With SCAN+rVV10, we obtain for ZrTiN2 (zirconium titanium nitride) [P-6] (remark: doubtful: it includes the strain energy of another functional's geometry) an energy of formation of -1.7 eV/atom.
With PBEsol, we obtain for Hf3Ru2Co [P4/mmm] a volume of 16 Å³/atom.
With PET-MAD-S 1.6 (machine-learned potential), we obtain for CsLi2TaS4 (cesium lithium tantalum sulfide) [I-42m] a volume of 26 Å³/atom.
With WC, we obtain for TaZrC (tantalum zirconium carbide) [P3m1] a density of states within about 0.2 eV of the Fermi level of 1.006 states/eV per atom and a mean Fermi velocity of 2.773 10⁵ m/s.
With HSE06, we obtain for Sc2SeTe2 [R-3m] a computed band gap of 0.9 eV.
With optB86b-vdW, we obtain for Ni2Al [Cmc21] (at 10 GPa) a density of states within about 0.2 eV of the Fermi level of 0.702 states/eV per atom.
Calculations on SnCuAsSb [R3m] with PBEsol (remark: without LO-TO splitting) yield a top optical phonon of 214 cm-1.
With rev-vdW-DF2, we obtain for NbRuSi (niobium ruthenium silicide) [P-6m2] (biaxially strained by +3% in the (10-10) plane, cell otherwise fixed) a computed band gap of 0.0 eV. Experimentally, unstrained NbRuSi (TiFeSi type, oI36, Ima2) has a band gap of 0 eV (a metal, no gap).
Calculations on the Ag-Cu compound AgCu5 [Cmmm] with r2SCAN yield a computed band gap of 0.0 eV.
With r2SCAN, we obtain for Ru2Co [P63/mmc] (remark: doubtful) an energy of formation of 0.3 eV/atom.
With N12, we obtain for Cd3ZnSe4 [Cm] an energy of formation of -0.5 eV/atom.
Calculations on BaHOBr [P63mc] with r2SCAN yield a lowest optical phonon at the zone centre (negative if imaginary) of 23.63 cm⁻¹, a mean electronic relative permittivity of 2.842, a long-wavelength refractive index (mean over directions) of 1.686 and a birefringence (extraordinary less ordinary index) of 0.002.
With r2SCAN, we obtain for Ga4Se7S [P1] (remark: doubtful) a hole mass (harmonic mean over directions) of 1.533 m_e.
Calculations on InAsSnS [R3m] with PET-OMat-S (machine-learned potential) yield a bulk modulus of 29 GPa.
Calculations on GaAgGeSe4 [I-4] (+2.4% axial strain along [100] at fixed cross-section) with r2SCAN yield an energy relative to the unstrained cell of 2.267 meV/atom and a uniaxial stress, positive in tension of 1.169 GPa.
With MACE-MPA-0 (machine-learned potential), we obtain for ZnCdAl4O8 [C2/m] a shear modulus (Hill average) of 84.64 GPa, a Young's modulus (Hill average) of 220.5 GPa, a highest zone-centre vibration of the computed cell of 704.3 cm⁻¹, a Poisson's ratio (Hill average) of 0.302, a longitudinal speed of sound in a polycrystal of 7.954 km/s and a transverse speed of sound in a polycrystal of 4.233 km/s.
With PET-MAD-S 1.6 (machine-learned potential), we obtain for In2GaAlP4 (indium gallium aluminum phosphide) [P3m1] (at p = 8 GPa) a lowest optical phonon at the zone centre (negative if imaginary) of 40.40 cm⁻¹.
Calculations on the Mn-Mo compound Mn3Mo [Immm] with SevenNet-0 (machine-learned potential) (remark: doubtful: it relaxed to a cell whose proportions differ from the given one's by over 8%) yield a volume of 12 Å³/atom.
Calculations on InVTiHfC [Pmmm] with vdW-DF2 (remark: doubtful: the cell and its end members may not have kept one structure) yield an energy of mixing from HfTi2InC and HfV2InC in the P4/mmm structure of -21.69 meV/atom.
Calculations on Tl2SiSe3 [P-1] (-2.4% biaxial strain in the (001) plane, other dimensions held) with PBEsol yield a lowest optical phonon at the zone centre (negative if imaginary) of 25.57 cm⁻¹.
With PBEsol, we obtain for RuPtAgAl3 [Amm2] a phonon-limited resistivity at 300 K of 40 μΩ cm.
With r2SCAN, we obtain for the Zr-Pd-Sn compound ZrPdSn [F-43m] (biaxially strained by +2% in the (111) plane, cell otherwise fixed) an energy relative to the unstrained cell of 15.43 meV/atom and a mean in-plane stress, positive in tension of 5.510 GPa.
With PBEsol, we obtain for Cu2In [Cmcm] a volume of 15 Å³/atom.
With LDA, we obtain for CsRbHCl [R3m] (-0.8% biaxial strain in the (0001) plane) an energy relative to the unstrained cell of 0.247 meV/atom and a mean in-plane stress, positive in tension of -0.160 GPa.